LaNiSi2 (R-3m, no. 166) was studied in r2SCAN, where its energy of formation equals -0.80 eV per atom.
SrCaMgP2 (Cmc21, no. 36) was studied in r²SCAN+rVV10 (remark: doubtful: it includes the strain energy of another functional's geometry), where its energy of formation equals -1.26 eV per atom.
Within PET-OMat-S (machine-learned potential), VCr2Mn (I4/mmm, no. 139) is found to have an energy of formation of -0.11 eV per atom.
Within HSE06, HfZr3Co4Ni4Zn4 (P-43m) (remark: doubtful: it includes the strain energy of another functional's geometry) is found to have an energy of formation of -0.18 eV per atom.
Within TPSS, Nb3V2Ru3 (Amm2, no. 38) (remark: doubtful: it includes the strain energy of another functional's geometry) is found to have an energy of formation of -0.21 eV per atom.
disodium hexachloropalladate (Na2PdCl6) (R-3, no. 148) was studied in r²SCAN+D3(BJ), where its energy of formation equals -1.31 eV per atom.
Ti2GeN (R-3m) was studied in r2SCAN, where its energy of formation equals -1.22 eV per atom.
In the lab, Tl2CS3 (phase not stated) shows a formation enthalpy of -87.9 kJ/mol, or -0.152 eV/atom (298 K). thallous thiocarbonate (Tl2CS3) (C2/c, no. 15) was studied in mBEEF (remark: doubtful: it includes the strain energy of another functional's geometry), where its energy of formation equals -0.14 eV per atom.
SrCuIn3 (I4mm) was studied in r²SCAN+SOC (remark: doubtful: it includes the strain energy of another functional's geometry), where its energy of formation equals -0.39 eV per atom.
Ga2S2Te (Cc) was studied in r2SCAN, where its energy of formation equals -0.66 eV per atom.
Within PBEsol, SrY4Rh5 (P4/mmm, no. 123) is found to have an energy of formation of -0.66 eV per atom.
CsPO2H2 (Pnma, no. 62) was studied in rSCAN (remark: doubtful: it includes the strain energy of another functional's geometry), where its energy of formation equals -1.46 eV per atom.
HfTe (P-6m2) was studied in TM (remark: doubtful: it includes the strain energy of another functional's geometry), where its energy of formation equals -0.78 eV per atom.
Within optB86b-vdW, Be2Hf (P6/mmm, no. 191) (remark: doubtful: it includes the strain energy of another functional's geometry) is found to have an energy of formation of -0.17 eV per atom.
Within PBEsol, Ir5CuAl4 (P4/mmm, no. 123) is found to have an energy of formation of -0.72 eV per atom.
YScCu (P4/nmm, no. 129) was studied in r²SCAN+SOC (remark: doubtful: it includes the strain energy of another functional's geometry), where its energy of formation equals -0.18 eV per atom.
Within OFR2, Mn3VCr3Ru (Pmmm, no. 47) (remark: doubtful) is found to have an energy of formation of -0.02 eV per atom.
Within PET-OMAD-S (machine-learned potential), Hf2TaSe6 (R-3, no. 148) (remark: doubtful: it includes the strain energy of another functional's geometry) is found to have an energy of formation of -1.13 eV per atom.
Within HSE06, Cu9Al2In (Immm, no. 71) (remark: doubtful: it includes the strain energy of another functional's geometry) is found to have an energy of formation of -0.13 eV per atom.
BaGeP2 (I-42d, no. 122) was studied in OFR2 (remark: doubtful: it includes the strain energy of another functional's geometry), where its energy of formation equals -0.66 eV per atom.
CaMgGa2 (Fm-3m, no. 225) was studied in PET-OMAD-S (machine-learned potential), where its energy of formation equals -0.34 eV per atom.
Mg3WRh4 (I4/mmm) was studied in r²SCAN-L (remark: doubtful: it includes the strain energy of another functional's geometry), where its energy of formation equals -0.44 eV per atom.
PdAu3In (Cmcm, no. 63) was studied in r2SCAN, where its energy of formation equals -0.25 eV per atom.
Within PBEsol, ZrPd5Zn4 (P4/mmm, no. 123) is found to have an energy of formation of -0.59 eV per atom.
Within mBEEF, Cr4AgZnS8 (F-43m, no. 216) (remark: doubtful: it includes the strain energy of another functional's geometry) is found to have an energy of formation of -0.84 eV per atom.
Within HSE06, ordered Ga0.375Al0.625As0.75Sb0.25 (R3m, no. 160) is found to have an energy of formation of -0.45 eV per atom.
ordered Rb0.25K0.75CO (Amm2, no. 38) was studied in SCAN (remark: doubtful: it includes the strain energy of another functional's geometry), where its energy of formation equals -0.97 eV per atom.
ordered CdSn0.5Si0.5As2 (I-4, no. 82) was studied in PET-OMat-S (machine-learned potential), where its energy of formation equals -0.12 eV per atom.
Measurements on V2O5 (Pmmn) find a formation enthalpy of -2.31 eV/atom (298 K). Within rVV10, α-divanadium pentoxide is found to have an energy of formation of -2.44 eV per atom.
URe3O12 (Im-3m, no. 229) was studied in r2SCAN, where its energy of formation equals -1.96 eV per atom.
Within r2SCAN, TaNb2Mo9 (Immm, no. 71) is found to have an energy of formation of -0.10 eV per atom.
Pd2NiAu (P4/mmm, no. 123) was studied in HSE06 (remark: doubtful: it includes the strain energy of another functional's geometry), where its energy of formation equals -0.20 eV per atom.